Calculated properties

compound & space group & case & experimental value & functional & remark & EA [eV] \\
\hline
BiSbSe3 & Cm & sheet, 1 layer thick & - & PBE+D3(BJ) & doubtful & 4.90 \\
Bi2Te2S & R3m & sheet, 1 layer thick & - & LDA & doubtful & 3.67 \\
Ga2AlP2Sb & P3m1 & (11-20) surface, 6.1 Å film & - & HSE03 & - & 4.70 \\
Si2CGe & Pmn21 & (100) surface, 8.5 Å film & - & revPBE+D3(BJ) & - & 4.33 \\
CdSiN2 (11-20) surface & R3m & slab thickness = 7.8 Å & - & GGA-PBEsol & - & 4.65 \\
MgZn3S2Se2 & P3m1 & (11-20) surface, 10.0 Å film & - & PW91 & - & 3.79 \\
InN (indium nitride) & - & (10-10)-oriented surface, slab thickness = 6.2 Å & InN (P63mc): electron affinity = 5.7 eV & GGA-PBEsol & - & 4.62 \\
α-PbF2 (010) surface & - & slab thickness = 7.7 Å & - & PBE0@PBE & - & 1.57 \\
Sb4SSe2Te3 & - & sheet & - & LDA & doubtful & 4.84 \\
Na2ReI6 (sodium rhenium iodide) & - & sheet & - & r²SCAN & - & 4.90 \\
polar orthorhombic ZrO2 (100) surface & - & slab thickness = 5.3 Å & ZrO2 (phase not stated): electron affinity = 2.5 eV & GGA-PBEsol & - & 3.61 \\
GaAs (gallium arsenide) & - & (110)-oriented surface, slab thickness = 10.2 Å & electron affinity = 4.07 eV (single crystal, (110) face, photoelectric threshold minus gap) & HSE06@PBE & - & 3.88 \\
ordered SnS1.5Se0.5 & - & sheet & - & GGA-PBEsol & - & 5.29 \\
PbSnS2 (lead tin sulfide) & Amm2 & sheet, 3-layer-thick film & - & HSE06@PBE & doubtful & 2.45 \\
AlNbO4 (aluminum niobium oxide) & Cmmm & (010)-oriented surface, slab thickness = 9.7 Å & - & LDA & - & 5.94 \\
GeS2 & - & sheet & - & PBE+D3(BJ) & - & 4.33 \\
InSb3Se4S2 & - & sheet & - & GGA-PBEsol & doubtful & 4.66 \\
Mg2Hg2ZnTe5 (magnesium mercury zinc telluride) & Cm & (010)-oriented surface, slab thickness = 6.8 Å & - & GGA-PBEsol & - & 3.81 \\
YF3 (yttrium fluoride) & P-3m1 & (10-10)-oriented surface, slab thickness = 17.0 Å & - & rSCAN & - & 1.53 \\
ordered InTe0.5S0.5 & - & sheet & - & HSE06@PBE & doubtful & 3.60 \\
In3P2As (010) surface & Imm2 & slab thickness = 12.6 Å & - & PW91 & - & 4.16 \\
ordered ZnSe0.5Te0.5 (11-20) surface & P3m1 & slab thickness = 4.1 Å & - & LDA & - & 3.07 \\
ScInAlN3 & P3m1 & (11-20) surface, 9.4 Å film & - & LDA & - & 4.50 \\
Pb2SnSSe2 & P3m1 & (11-20) surface, 8.6 Å film & - & GGA-PBE & - & 3.46 \\